Calculations on BaNb2O6 (Pbam) with HSE yield a formation energy from the elements of -2.96 eV per atom.
With GGA-PBEsol, we obtain for CaZnOS (P63mc) a formation energy from the elements of -1.92 eV per atom.
With r²SCAN, we obtain for HfTi2Sb (Cmcm) a formation energy from the elements of -0.46 eV per atom.
Calculations on AgCu (Cmmm) with PET-MAD-S 1.6 (machine-learned potential) yield a formation energy from the elements of 0.09 eV per atom.
With rMS-RPBEl, we obtain for Co3Cu4 (R-3m) (remark: doubtful: it includes the strain energy of another functional's geometry) a formation energy from the elements of 0.08 eV per atom.
With r²SCAN, we obtain for Ti4Ir2Co (R-3m) a formation energy from the elements of -0.68 eV per atom.
With r²SCAN, we obtain for Na2ZnPH (P21/m) a formation energy from the elements of -0.43 eV per atom.
With r2SCAN-L, we obtain for La4Ir3RhAu2 (Cm) a formation energy from the elements of -0.78 eV per atom.
With r2SCAN+SOC, we obtain for Ti2VSi2Ge (Cmmm) (remark: doubtful: it includes the strain energy of another functional's geometry) a formation energy from the elements of -0.42 eV per atom.
With r2SCAN+SOC, we obtain for BaPd2Ag4 (I4/mmm) (remark: doubtful: it includes the strain energy of another functional's geometry) a formation energy from the elements of -0.20 eV per atom.
With GGA-PBEsol, we obtain for Hf2Nb2Zn (I4/mmm) a formation energy from the elements of -0.11 eV per atom.
Calculations on ordered Na0.75Li0.25N3 (C2/m) with BLYP+D3 (remark: doubtful: it includes the strain energy of another functional's geometry) yield a formation energy from the elements of -0.26 eV per atom.
Calculations on Hf4MnFe3 (P4/mmm) with LDA (remark: doubtful: it includes the strain energy of another functional's geometry) yield a formation energy from the elements of -0.36 eV per atom.
With HSE, we obtain for V4Co3Ru (Im-3m) a formation energy from the elements of -0.32 eV per atom.
Calculations on SrMn2F6 (P-31m) with r2SCAN+rVV10 (remark: doubtful: it includes the strain energy of another functional's geometry) yield a formation energy from the elements of -3.33 eV per atom.
With HSE, we obtain for Sc2Zr6SO (Fm-3m) (remark: doubtful: it includes the strain energy of another functional's geometry) a formation energy from the elements of -0.97 eV per atom.